Calculations on a neutral P interstitial in In5N2P3 (space group Cm) (30-atom cell) with hybrid DFT (HSE06) yield a calculated widest gap near the Fermi level of 0.410 eV and a calculated gap between filled and empty levels of 0.000 eV.
With GW (G0W0 from r2SCAN), we obtain for RbCrO3Cl (space group P21/c) a calculated widest gap near the Fermi level of 5.818 eV and a calculated gap between filled and empty levels of 5.818 eV.
Calculations on the W(Cu) defect in chalcopyrite CuBSe2 (space group I-42d, No. 122) (1 in every 8 substituted) with RS-DDH yield a calculated widest gap near the Fermi level of 0.464 eV, a calculated gap between filled and empty levels of 0.000 eV, a net spin moment of the cell of 1 μB and a largest spin moment on one atom of 0.536 μB.
With HISS, we obtain for trigonal Mg3Pb3P2TeO14 (space group P321, No. 150) a calculated widest gap near the Fermi level of 5.362 eV and a calculated gap between filled and empty levels of 5.362 eV. Experimentally, it has a band gap of 4.96 eV (trigonal).